Q: What does r2SCAN+rVV10 with HSE06 band edges give for CoO (100)/BaSnO$_{3}$ (100)?
A: The valence offset (film less substrate) is 1.65 eV and the conduction offset (film less substrate) is 2.68 eV.

Q: What does r2SCAN+rVV10 with HSE06 band edges give for SiC (110) (F$\bar{4}$3m)/GdScO$_{3}$ (100) (remark: 4f levels left out)?
A: The valence offset (film less substrate) is 2.65 eV and the conduction offset (film less substrate) is -1.41 eV.

Q: What does r2SCAN+rVV10 with HSE06 band edges give for Mg$_{2}$Sn (111)/PbBi$_{2}$S$_{4}$ (001)?
A: The valence offset (film less substrate) is 1.87 eV and the conduction offset (film less substrate) is 0.624 eV.

Q: What does r2SCAN+rVV10 with HSE06 band edges give for BaAgSb (10$\bar{1}$0)/Mg$_{3}$NF$_{3}$ (100)?
A: The valence offset (film less substrate) is 3.25 eV and the conduction offset (film less substrate) is -1.88 eV.

Q: What does r2SCAN+rVV10 with HSE06 band edges give for Na$_{2}$Te (111)/GaSb (111)A?
A: The valence offset (film less substrate) is -1.51 eV and the conduction offset (film less substrate) is 0.594 eV.

Task: estimate the r2SCAN+rVV10 with HSE06 band edges result for BaO (100)/Ba$_{2}$Bi$_{2}$O$_{5}$ (100).
Answer: valence offset (film less substrate) 0.285 eV and conduction offset (film less substrate) 0.783 eV

Task: estimate the r2SCAN+rVV10 with HSE06 band edges result for PbClF (001)/Na$_{3}$P (0001).
Answer: valence offset (film less substrate) -4.06 eV and conduction offset (film less substrate) -0.926 eV

Task: estimate the r2SCAN+rVV10 with HSE06 band edges result for AgCl (110)/CuGaS$_{2}$ (101), fit 2.
Answer: valence offset (film less substrate) -1.34 eV and conduction offset (film less substrate) -1.16 eV

Task: estimate the r2SCAN+rVV10 with HSE06 band edges result for Cu$_{2}$GeS$_{3}$ (010)/cubic GeTe (110).
Answer: valence offset (film less substrate) -0.995 eV and conduction offset (film less substrate) -0.0467 eV

Task: estimate the r2SCAN+rVV10 with HSE06 band edges result for P4/nmm SrHCl(101) on P21/c TaON(111).
Answer: valence offset (film less substrate) 0.0915 eV and conduction offset (film less substrate) 2.06 eV

Q: What does r2SCAN+rVV10 with HSE06 band edges give for P63/mmc LaSeF(10-10) on C2/m Al2O3(100)?
A: The valence offset (film less substrate) is 2.23 eV and the conduction offset (film less substrate) is -1.96 eV.

Q: What does r2SCAN+rVV10 with HSE06 band edges give for CdAs$_{2}$ (110)/trigonal SiO$_{2}$ (10$\bar{1}$0)?
A: The valence offset (film less substrate) is 3.44 eV and the conduction offset (film less substrate) is -3.52 eV.

Q: What does r2SCAN+rVV10 with HSE06 band edges give for I-42m Ag2ZnSnS4(001) on F-43m ZnS(100)?
A: The valence offset (film less substrate) is -0.423 eV and the conduction offset (film less substrate) is -2.50 eV.

Task: estimate the r2SCAN+rVV10 with HSE06 band edges result for Pnma MoO3(100) on R3c Ag3AsSe3(11-20).
Answer: valence offset (film less substrate) -3.19 eV and conduction offset (film less substrate) -1.34 eV

Q: What does r2SCAN+rVV10 with HSE06 band edges give for K$_{3}$P (10$\bar{1}$0)/GdScO$_{3}$ (110), fit 2 (remark: 4f levels left out)?
A: The valence offset (film less substrate) is 2.03 eV and the conduction offset (film less substrate) is -3.38 eV.

Q: What does r2SCAN+rVV10 with HSE06 band edges give for ZrS$_{2}$ (0001)/Ca$_{4}$Sb$_{2}$O (001)?
A: The valence offset (film less substrate) is -1.74 eV and the conduction offset (film less substrate) is -1.43 eV.